With PBEsol, we obtain for Pb5ZnSe5Te (space group P3) an atomic volume of 33.8 Å^3/atom.
With PBEsol, we obtain for Lu2O2Cl5 (space group Cmmm) an atomic volume of 24.0 Å^3/atom.